First-principles data

We ran MACE-MPA-0 (machine-learned potential) on tetragonal Li<sub>4</sub>Mg<sub>2</sub>ZnCdAs<sub>4</sub> (I-42m, No. 121) and found that its bulk modulus is 56 GPa.
When tetragonal TiNbZn<sub>2</sub> (P4/mmm, No. 123) is calculated with PET-MAD-S 1.6 (machine-learned potential), the bulk modulus is 125 GPa.